alpha-gallium germanium telluride, substitutional I on the Te site
functional: HSE06 hybrid DFT
remark: further charges may be stable
(+1/-1) transition level above the valence band: 0.85 eV
(+1/-1) transition level below the conduction band: 0.04 eV

m-hafnium(IV) oxide, vacant Hf site paired with substitutional Nb on the Hf site
functional: HSE06 hybrid DFT
remark: Nb_Hf–v_Hf(-4) may not be converged; Nb_Hf–v_Hf can rearrange into a lower defect
(-3/-4) transition level above the valence band: 4.74 eV
(-3/-4) transition level below the conduction band: 0.95 eV

Ag2Al2Se3S (No. 5), vacant Se site, 2a position with (x, y, z) = (0, 0.71, 0)
functional: r2SCAN with HSE06 band edges
(+2/0) transition level above the valence band: 0.81 eV
(+2/0) transition level below the conduction band: 1.69 eV
(0/-1) acceptor level above the valence band: 2.08 eV
(0/-1) acceptor level below the conduction band: 0.42 eV

AgBiP2S6 (P-1), As on S's site, site 2i at 0.32 0.3 0.03
functional: HSE06 hybrid DFT
(+1/-1) transition level above the valence band: 0.73 eV
(+1/-1) transition level below the conduction band: 1.18 eV

10H-zinc monosulfide, Zn-on-S antisite defect, 2a position with (x, y, z) = (0, 0, 0.28)
functional: HSE06 hybrid DFT
(+2/+1) double donor level above the valence band: 1.89 eV
(+2/+1) double donor level below the conduction band: 1.49 eV
(+1/0) donor level above the valence band: 2.06 eV
(+1/0) donor level below the conduction band: 1.32 eV
(0/-1) acceptor level above the valence band: 2.99 eV
(0/-1) acceptor level below the conduction band: 0.40 eV

LaBiCu2O2S2 (No. 99), substitutional Sn on the Bi site
functional: r2SCAN with HSE06 band edges
(0/-1) acceptor level above the valence band: 0.02 eV
(0/-1) acceptor level below the conduction band: 1.40 eV

beta-Li3PO4 (Pmn21), Mg on Li's site, site 2a at 0 0.16 0
functional: HSE06 hybrid DFT
(+1/0) donor level above the valence band: 7.04 eV
(+1/0) donor level below the conduction band: 0.97 eV
(0/-1) acceptor level above the valence band: 7.93 eV
(0/-1) acceptor level below the conduction band: 0.08 eV

strontium disulfide (SrS2) (No. 140), substitutional N on the S site
functional: HSE06 hybrid DFT
(+1/0) donor level above the valence band: 0.46 eV
(+1/0) donor level below the conduction band: 1.89 eV
(0/-1) acceptor level above the valence band: 1.10 eV
(0/-1) acceptor level below the conduction band: 1.25 eV

Ba2AsSe3Br (No. 62), Se-on-As antisite defect
functional: r2SCAN+rVV10 with HSE06 band edges
remark: further charges may be stable
(+1/0) donor level above the valence band: 1.18 eV
(+1/0) donor level below the conduction band: 1.41 eV
(0/-1) acceptor level above the valence band: 1.32 eV
(0/-1) acceptor level below the conduction band: 1.27 eV
(-1/-3) transition level above the valence band: 2.01 eV
(-1/-3) transition level below the conduction band: 0.58 eV

CsHoCdTe3 (No. 63), substitutional Li on the Cd site
functional: r2SCAN+rVV10 with HSE06 band edges
remark: 4f levels left out
(0/-1) acceptor level above the valence band: 0.05 eV
(0/-1) acceptor level below the conduction band: 2.15 eV

Cu3GaAl2Se6 (C2), Ga vacancy
functional: HSE06 hybrid DFT
remark: further charges may be stable
(-1/-2) double acceptor level above the valence band: 0.77 eV
(-1/-2) double acceptor level below the conduction band: 1.15 eV
(-2/-3) triple acceptor level above the valence band: 1.11 eV
(-2/-3) triple acceptor level below the conduction band: 0.80 eV

LiPrO2 (No. 14), substitutional Fe on the Li site
functional: DD-RSH-CAM
remark: further charges may be stable; 4f levels left out
(+3/+2) triple donor level above the valence band: 0.04 eV
(+3/+2) triple donor level below the conduction band: 6.19 eV
(+2/+1) double donor level above the valence band: 3.12 eV
(+2/+1) double donor level below the conduction band: 3.11 eV
(+1/0) donor level above the valence band: 4.74 eV
(+1/0) donor level below the conduction band: 1.49 eV